compound  space group  system  method  result
Ba₂MgGa₂P₄  No. 12  n-type carriers  HSE06+SOC  maximum S²σ/τ at 300 K 17 ×10¹⁰ W/(m K² s); maximum S²σ/τ at 600 K 34 ×10¹⁰ W/(m K² s); maximum S²σ/τ at 900 K 45 ×10¹⁰ W/(m K² s)
NaTaN₂  No. 166  positive charge carriers (holes)  r2SCAN+SOC  absolute Seebeck coefficient S(T = 900 K) at doping level N = 1e+18 cm⁻³ 700 μV K⁻¹; absolute Seebeck coefficient S(T = 900 K) at doping level N = 1e+19 cm⁻³ 503 μV K⁻¹; absolute Seebeck coefficient S(T = 900 K) at doping level N = 1e+20 cm⁻³ 313 μV K⁻¹; absolute Seebeck coefficient S(T = 900 K) at doping level N = 1e+21 cm⁻³ 166 μV K⁻¹